Computed values

We ran r2SCAN+rVV10 on a shorted capacitor of wurtzite GaN (0001) between Ti-ended TiC(111) electrodes (8 cation planes thick, rock-salt TiC strained to fit the film, abrupt single-domain model, at the interface that the polarization points away from) (remark: not checked against measurements) and found that its areal density of N(film)–Ti(electrode) contacts is 11.4 per nm², its shortest N(film)–Ti(electrode) distance is 2.01 angstrom, its average N(film)–Ti(electrode) contact distance is 2.01 angstrom, its areal density of Ga(film)–Ti(electrode) contacts is 34.2 per nm², its shortest Ga(film)–Ti(electrode) distance is 3.23 angstrom and its average Ga(film)–Ti(electrode) contact distance is 3.23 angstrom.

We ran r2SCAN+rVV10 on (0001)-oriented wurtzite Al0.67Sc0.33N between short-circuited titanium-terminated TiC(111) electrodes (8 cation layers thick, ordered alloy with zigzag minority-cation chains, rock-salt TiC strained to match the film, abrupt single-domain model, interface with the polarization pointing away from it) (remark: not checked against measurements; the electrode is strained by up to 7.1%) and found that its areal density of N(film)–Ti(electrode) contacts is 10.9 per nm², its shortest N(film)–Ti(electrode) distance is 1.99 angstrom, its average N(film)–Ti(electrode) contact distance is 2.04 angstrom, its areal density of Sc(film)–Ti(electrode) contacts is 10.9 per nm², its shortest Sc(film)–Ti(electrode) distance is 3.11 angstrom and its average Sc(film)–Ti(electrode) contact distance is 3.11 angstrom.

We ran r2SCAN+rVV10 on (0001)-oriented wurtzite Al0.67Sc0.33N between short-circuited titanium-terminated TiN(111) electrodes (8 cation planes thick, ordered alloy with zigzag chains of the rarer cation, at -2% biaxial strain, rock-salt TiN strained to fit the film, abrupt single-domain model, at the interface that the polarization points away from) (remark: not checked against measurements; the electrode is strained by up to 7.5%) and found that its areal density of N(film)–Ti(electrode) contacts is 26.4 per nm², its shortest N(film)–Ti(electrode) distance is 2.18 angstrom, its average N(film)–Ti(electrode) contact distance is 2.28 angstrom, its areal density of Al(film)–Ti(electrode) contacts is 15.1 per nm², its shortest Al(film)–Ti(electrode) distance is 2.66 angstrom and its average Al(film)–Ti(electrode) contact distance is 2.89 angstrom.

When (0001)-oriented wurtzite AlN between short-circuited titanium-terminated TiN(111) electrodes (10 cation planes thick, rock-salt TiN strained to fit the film, abrupt single-domain model, at the interface that the polarization points away from) is calculated with r2SCAN+rVV10 (remark: not checked against measurements), the areal density of N(film)–Ti(electrode) contacts is 12.0 per nm², the shortest N(film)–Ti(electrode) distance is 2.03 angstrom, the average N(film)–Ti(electrode) contact distance is 2.03 angstrom, the areal density of Al(film)–Ti(electrode) contacts is 36.0 per nm², the shortest Al(film)–Ti(electrode) distance is 3.17 angstrom and the average Al(film)–Ti(electrode) contact distance is 3.17 angstrom.